Calculated properties

Co₃Au (Pm-3m)
functional: PBEsol
remark: doubtful: it includes the strain energy of another functional's geometry
ΔE_mix vs. Fm-3m Au and Fm-3m Co: 289.9 meV atom⁻¹

CoAu₃ (Pm-3m)
functional: PBEsol
remark: not the ground state; doubtful: it includes the strain energy of another functional's geometry
ΔE_mix vs. Fm-3m Au and Fm-3m Co: 362.4 meV atom⁻¹